{"compound": "Y2PbTe4(001) surface", "space_group": "C2/m", "system": "13.6 Å slab", "method": "DFT (PBEsol)", "electron affinity χ [eV]": 5.0}
{"compound": "CdAlSbSe", "space_group": "R3m", "system": "(11-20) surface, 10.8 Å film", "method": "r²SCAN+D4", "electron affinity χ [eV]": 3.8}
{"compound": "Ge2Si", "space_group": "P2/m", "system": "(001) surface, 9.7 Å film, hydrogen-capped", "method": "HSE06 hybrid DFT", "electron affinity χ [eV]": 3.3}
{"compound": "FePb2C6N6", "space_group": "P-3", "system": "atomically thin sheet, layer number N = 1", "method": "r²SCAN+rVV10", "electron affinity χ [eV]": 0.8}
{"compound": "LiO2Cl", "space_group": "P42/ncm", "system": "atomically thin sheet, 3-layer", "method": "MVS", "electron affinity χ [eV]": 1.6}
{"compound": "In2Ga2AlN5(100) surface", "space_group": "C2", "system": "14.8 Å slab", "method": "MS1", "electron affinity χ [eV]": 5.1}
{"compound": "HgZn4S3Te2(010) surface", "space_group": "Cm", "system": "4.1 Å slab", "method": "DFT (PBEsol)", "electron affinity χ [eV]": 3.4}
{"compound": "thallium fluoride (TlF)", "space_group": "Pbcm", "system": "atomically thin sheet, 2-layer", "method": "r²SCAN+rVV10", "electron affinity χ [eV]": 2.4}
{"compound": "titanium diselenide (TiSe2)", "space_group": "Fd-3m", "system": "(001) face, 7.5 Å slab", "method": "HSE06 hybrid DFT", "electron affinity χ [eV]": 5.3}
{"compound": "InGa4AlSb6(010) surface", "space_group": "Cm", "system": "19.6 Å slab", "method": "DFT (PBEsol)", "electron affinity χ [eV]": 3.9}
{"compound": "SnGe2(100) surface", "space_group": "C2/m", "system": "H-terminated 9.0 Å slab", "method": "DFT (PBEsol)", "electron affinity χ [eV]": 4.1}
{"compound": "Rb4OBr2", "space_group": "I4/mmm", "system": "(100) surface, 13.5 Å film", "method": "HSE03", "electron affinity χ [eV]": 1.5}
{"compound": "BaCu2Sb2Se6(010) surface", "space_group": "P-1", "system": "13.6 Å slab", "method": "r2SCAN meta-GGA", "electron affinity χ [eV]": 4.7}
{"compound": "lithium cadmium borate (LiCdBO3)", "space_group": "P-1", "system": "(001) face, 5.5 Å slab", "method": "rVV10", "electron affinity χ [eV]": 3.3}
{"compound": "CaY2Te3", "space_group": "P-3m1", "system": "(11-20) surface, 4.4 Å film", "method": "DFT (PBEsol)", "electron affinity χ [eV]": 3.0}
{"compound": "CaGe2As2", "space_group": "R-3m", "system": "atomically thin sheet, 3-layer", "method": "r²SCAN+rVV10", "electron affinity χ [eV]": 3.8}
{"compound": "KScSe2(11-20) surface", "space_group": "R-3m", "system": "9.9 Å slab", "method": "r2SCAN meta-GGA", "electron affinity χ [eV]": 2.9}
{"compound": "Al5PSb4(100) surface", "space_group": "I-4", "system": "14.2 Å slab", "method": "HSE06 hybrid DFT", "electron affinity χ [eV]": 4.3}
{"compound": "NaPSe3", "space_group": "P-1", "system": "(100) surface, 11.8 Å film", "method": "r2SCAN meta-GGA", "electron affinity χ [eV]": 4.2}
{"compound": "MgH2OCl2", "space_group": "Pnma", "system": "(100) surface, 13.2 Å film", "method": "N12-SX", "electron affinity χ [eV]": 1.9}
{"compound": "TiTe4(110) surface", "space_group": "P4/mcc", "system": "9.1 Å slab", "method": "HSE06 hybrid DFT", "electron affinity χ [eV]": 4.4}
{"compound": "KLiTlSb", "space_group": "R3m", "system": "(11-20) surface, 4.7 Å film", "method": "N12", "electron affinity χ [eV]": 2.5}
{"compound": "FrK2H3", "space_group": "P-3m1", "system": "(11-20) surface, 6.2 Å film", "method": "r2SCAN meta-GGA", "electron affinity χ [eV]": 0.8}
{"compound": "SrSn2Te3(110) surface", "space_group": "Pmc21", "system": "8.0 Å slab", "method": "DFT (PBEsol)", "electron affinity χ [eV]": 3.5}